DFT-r2SCAN run on La2OsCuSi4 (space group Amm2) finished: formation energy per atom = -0.66 eV/atom
DFT (LDA) run on PbZn2S3 (space group P3m1) (remark: doubtful: it includes the strain energy of another functional's geometry) finished: formation energy per atom = -0.63 eV/atom
PET-MAD-S 1.6 (machine-learned potential) run on P13C2 (space group R-3m) finished: formation energy per atom = 0.77 eV/atom
DFT-HSE06 run on RbGeCl3 (space group Cmcm) finished: formation energy per atom = -1.29 eV/atom
PET-OMat-S (machine-learned potential) run on CoNiV2Sb4 (space group P312) (remark: doubtful: it relaxed to a cell whose proportions differ from the given one's by over 8%) finished: formation energy per atom = -0.06 eV/atom
DFT-HSE06 run on LuPt2Ge2 (space group I4/mmm) (remark: doubtful: it includes the strain energy of another functional's geometry) finished: formation energy per atom = -0.86 eV/atom
optB88-vdW run on Sr3Al3Si2SbO14 (space group P321) (remark: doubtful: it includes the strain energy of another functional's geometry) finished: formation energy per atom = -3.12 eV/atom
rev-vdW-DF2 run on Ni5SnS2 (space group I4/mmm) finished: formation energy per atom = -0.37 eV/atom
DFT-r2SCAN run on Cs2PdO2 (space group Immm) finished: formation energy per atom = -1.08 eV/atom
PET-OMat-S (machine-learned potential) run on Cu4CdHgCl8 (space group Amm2) finished: formation energy per atom = -0.73 eV/atom
DFT-r2SCAN run on RuCu3Al8 (space group C222) finished: formation energy per atom = -0.23 eV/atom
MACE-MPA-0 (machine-learned potential) run on Ti3Ni2Ga3 (space group P-62m) finished: formation energy per atom = -0.49 eV/atom
optPBE-vdW run on Zr2VCu3 (space group P4/mmm) (remark: doubtful: it includes the strain energy of another functional's geometry) finished: formation energy per atom = 0.03 eV/atom
SevenNet-0 (machine-learned potential) run on Cs2VI5Br (space group I4mm) (remark: doubtful: it relaxed to a cell whose proportions differ from the given one's by over 8%) finished: formation energy per atom = -1.17 eV/atom
DFT-PBEsol run on Rb3TaS4 (space group I-43m) finished: formation energy per atom = -1.23 eV/atom
DFT-r2SCAN run on YScTl2Te4 (space group P2/m) finished: formation energy per atom = -1.18 eV/atom
BLYP run on VNi4S4 (space group I-42m) (remark: doubtful: it includes the strain energy of another functional's geometry) finished: formation energy per atom = -0.47 eV/atom
DFT-PBEsol run on La4H11F (space group Cm) finished: formation energy per atom = -0.90 eV/atom
DFT (LDA) run on Ta3Nb2Rh (space group P4/mmm) (remark: doubtful: it includes the strain energy of another functional's geometry) finished: formation energy per atom = -0.17 eV/atom
DFT-PBEsol run on Zr5Cd2C3 (space group R-3m) finished: formation energy per atom = -0.68 eV/atom
DFT-r2SCAN run on Na3PS4 (space group Pmn2_1) finished: formation energy per atom = -1.02 eV/atom
DFT-PBEsol run on Nb2WReSe8 (space group Pmm2) (remark: doubtful: it includes the strain energy of another functional's geometry) finished: formation energy per atom = -0.60 eV/atom
MS0 run on PbSrPBr (space group R3m) (remark: doubtful: it includes the strain energy of another functional's geometry) finished: formation energy per atom = -1.18 eV/atom
MACE-MPA-0 (machine-learned potential) run on NpAl2 (space group Fd-3m) finished: formation energy per atom = -0.15 eV/atom
PET-MAD-S 1.6 (machine-learned potential) run on Ti2SnPtSe8 (space group P2/m) (remark: doubtful: it includes the strain energy of another functional's geometry) finished: formation energy per atom = -0.80 eV/atom
DFT-PBEsol run on Ru3Si4 (space group C2/m) finished: formation energy per atom = -0.41 eV/atom
SevenNet-0 (machine-learned potential) run on LiMgAsO4 (space group I-4) finished: formation energy per atom = -1.99 eV/atom
RPA@r2SCAN run on LiAuH2 (space group R-3m) finished: formation energy per atom = -0.21 eV/atom
DFT (LDA) run on Na2InGaTe4 (space group I-42m) (remark: doubtful: it includes the strain energy of another functional's geometry) finished: formation energy per atom = -0.48 eV/atom
vdW-DF-C09 run on Sn3Hg3Se2Te4 (space group C2/m), C2/m ordered phase, 50% dissimilar pairs (remark: doubtful: it includes the strain energy of another functional's geometry) finished: formation energy per atom = -0.26 eV/atom
PET-OMat-S (machine-learned potential) run on HfMnRhCu (space group P-42m) finished: formation energy per atom = -0.28 eV/atom
PET-MAD-S 1.6 (machine-learned potential) run on In3AlP2As2 (space group P3m1) finished: formation energy per atom = -0.41 eV/atom